Calculated properties

Mg6CrNiO8 [#123], neutral Mg vacancy (V_Mg) (site 2 of 3), 32-atom supercell / r2SCAN+rVV10 / density of states within about 0.4 eV of the Fermi energy: 0.005 states/eV per atom / net magnetic moment of the simulation cell (spin only): 10 μB / maximum local spin moment: 2.609 μB
KFeSe2 [#15], Mn replacing Fe (Mn_Fe), sublattice concentration 1/8 / DFT-r2SCAN / net magnetic moment of the simulation cell (spin only): 0.998 μB / maximum local spin moment: 3.512 μB
V4ZnC2S (11-20) [#187], 4.5 Å slab / N12 (remark: doubtful: it includes the strain energy of another functional's geometry) / surface energy γ: 2.40 J m⁻²
BaInSnH [#156], Ge replacing In (Ge_In), sublattice concentration 1/9 / DFT-r2SCAN / unit-cell edge length a: 4.773 angstrom / cell length c: 5.420 angstrom / avg. dopant–NN distance: 1.674 angstrom / relative change in volume per atom: -0.589 %
MnCo2Sn [Fm-3m], Pd substituting for Mn, 1 in 8 / MACE-MPA-0 (machine-learned potential) / energy of substitution: 0.54 eV
In2Al3As4Sb [#119], neutral Al-on-As antisite defect (Al_As) (site 1 of 2), 30-atom supercell / DD-RSH-CAM / maximum local spin moment: 0.000 μB
Ge8SSe7 [#8] / DFT-HSE06 / theoretical largest spacing between adjacent energy levels near the Fermi level: 1.375 eV / theoretical electronic gap between occupied and empty levels: 1.375 eV
USAs [#129], neutral S vacancy (V_S), 24-atom supercell / DFT-PBEsol / density of states within about 0.4 eV of the Fermi energy: 1.765 states/eV per atom / spin polarization P close to the Fermi level: 66.75 % / net magnetic moment of the simulation cell (spin only): 18.71 μB / maximum local spin moment: 1.981 μB
A15 Mo3Ge [Pm-3n] / HSEsol / density of states within about 0.4 eV of the Fermi energy: 0.393 states/eV per atom
AlB3P4 [#160], N replacing P (N_P) (site 3 of 4), sublattice concentration 1/16 / DFT-r2SCAN (remark: doubtful) / energy of substitution: -2.48 eV
MnAu3 (0001) [#194], 7.0 Å slab / DFT-PBEsol (remark: not the ground state) / maximum local spin moment: 4.308 μB
Co9PdB4P2 [P1], close pair / DFT-HSE06 (remark: doubtful: it includes the strain energy of another functional's geometry) / pairwise interaction energy ΔE_int (positive = repulsive): -0.141 eV